Simulation summary

PET-OMat-S (machine-learned potential) run on In4BiP3 (No. 74) finished: E_f = -0.07 eV per atom
r²SCAN run on AuBi2Te (No. 166), (11-20) surface, film 6.3 angstroms in thickness finished: electronic density of states near the Fermi level (within about 0.2 eV) = 0.464 states/eV per atom
r²SCAN run on Hg2Zn3SeTe4 (Cm) (remark: doubtful: the gap is so narrow that the bands may be crossed or inverted) finished: calculated band gap = 0.10 eV
PBEsol run on rock-salt scandium monosulphide, Zn substituting for Sc (ZnSc), dopant: Zn, 12.5% finished: electronic density of states near the Fermi level (within about 0.4 eV) = 0.575 states/eV per atom
HSE06 run on SrScCuTe3 (Cmcm) finished: mean atomic volume = 27.9 Å³/atom
PET-OMat-S (machine-learned potential) run on Y8As3PS3 (No. 166), neutral interstitial P (P_i), 30-atom cell, chemical potentials of the pure elements finished: ΔE_f = -3.59 eV
HSE03 run on monoclinic scandium oxide fluoride, (0 1 0) surface, film 5.1 angstroms in thickness finished: EA = 1.25 eV
BEEF-vdW run on Mg3YCu8 (No. 8), Mn substituting for Cu (MnCu) (site 1 of 4), 1/24 substitution finished: electronic density of states near the Fermi level (within about 0.4 eV) = 0.489 states/eV per atom, degree of spin polarisation around E_F = -5.48 %, total spin moment per cell = 3.568 Bohr magnetons, maximum site-projected spin moment = 3.314 Bohr magnetons